Calculated properties

GGA-PBEsol gives Lu (P63/mmc) (+1.5% uniaxial strain along [11-20]) a density of states within about 0.2 eV of the Fermi level of 1.632 states/eV per atom, a mean Fermi velocity of 3.069 10⁵ m/s, an energy relative to the unstrained cell of 1.613 meV/atom and a uniaxial stress, positive in tension of 1.263 GPa.
SevenNet-0 (machine-learned potential) gives Mg7 S3 Te4 (R3m) a shear modulus (Hill average) of 14.92 GPa, a Young's modulus (Hill average) of 39.79 GPa, an elastic constant C11 of 67.43 GPa, an elastic constant C12 of 32.08 GPa, an elastic constant C13 of 25.48 GPa and an elastic constant C33 of 58.75 GPa.